Crystal; Symmetry; System; Theory; Remark; Result; observed
chalcopyrite-type zinc tin antimonide(100) surface; -; -; r²SCAN+rVV10; -; surface energy per unit area 0.69 J/m^2; -
NiIr2; Immm; interstitial H; DFT (r2SCAN); -; "interstitial hydrogen binding energy -0.65 eV; relaxation volume of one H interstitial 2.9 Å^3; change in total magnetic moment of the cell on adding one H atom 0.00 μ_B"; -
BaPt4In4; P42/nmc; (001) surface; RPBE; -; "RPBE adsorption energy of H -0.09 eV; CO adsorption energy (RPBE) -0.997 eV; energy of adsorption of H minus that of CO using the Hammer–Hansen–Nørskov revised PBE (RPBE) functional 0.91 eV"; -
Tm6CoBi2; P-62m; -; DFT (r2SCAN); 4f moments left out; magnetization M 0.35 μB/atom; -
GGG; Ia-3d; O interstitial; DFT (r2SCAN); -; "interstitial oxygen binding energy -1.85 eV; relaxation volume of one O interstitial 9.8 Å^3; change in total magnetic moment of the cell on adding one O atom 0.00 μ_B"; -
Cs8Au8OsI15Br8; Cm; -; hybrid DFT (HSE06); -; calculated smallest valence-to-conduction band separation at the same k-point 0.64 eV; -
Zr6N5; C2/m; -; DFT (r2SCAN); -; "modulus of rigidity (G) 125 GPa; E 316 GPa"; -
LiSn4Te5; C2/m; -; r²SCAN+rVV10; -; "mass per unit volume 6.22 g/cc; energy relative to the most stable decomposition products 4 meV/atom; energy of cohesion 3.20 eV per atom; density of states at the Fermi level 0.35 per eV per atom"; -
Bi2MgMnO6; P2_1/c; -; DFT (r2SCAN); -; "mass per unit volume 8.47 g/cc; energy relative to the most stable decomposition products 16 meV/atom; energy of cohesion 4.51 eV per atom"; -
Heusler Ru2FeSn(311) surface; -; -; DFT (r2SCAN); -; surface energy per unit area 2.35 J/m^2; -
LaPtGa2; Cmcm; -; DFT (r2SCAN); -; magnetization M 0.00 μB/atom; -
HfNiSi; Pnma; -; DFT (r2SCAN); -; "mass per unit volume 10.20 g/cc; energy relative to the most stable decomposition products -45 meV/atom; energy of cohesion 6.16 eV per atom; density of states at the Fermi level 0.12 per eV per atom"; -
Hf5NiSn3(10-10) surface; P6_3/mcm; no spin; DFT (PBEsol); -; workfunction 4.33 eV; -
Sc3Ge2; P4/mbm; (310) surface; DFT (r2SCAN); -; surface energy per unit area 1.42 J/m^2; -
alpha-osmium tetraphosphide; -; -; r²SCAN+rVV10; -; magnetization M 0.00 μB/atom; -
ZnNiMnO4; Imma; -; r²SCAN+U; -; magnetization M 0.14 μB/atom; ZnNiMnO4 (spinel, Fd-3m): saturation moment per atom = 0.124 μB